| compound | system | functional | remark | O 1s core-electron binding energy (CEBE) from the adsorbate-free substrate's vacuum level on a scale anchored to one measured line [eV] | binding energy offset of the oxygen 1s photoemission peak from the substrate's own peak [eV] |
|---|---|---|---|---|---|
| low-cristobalite SiO2 (101) facet terminated by single silanols at 4.9/nm² | surface O atom (bonded to Si, and to In of the adsorbate; accepting an H bond from O; 0.4 Å below the adsorbate-free surface's top heavy atom) beside the adsorbed product of the step O-H* + InMe3 → O-InMe2* + CH4, coverage 0.61 per nm² | PBEsol ΔSCF on r2SCAN+rVV10 geometries | its lab check passed, but had no case like this; the product may have lower forms | 536.15 | -1.80 |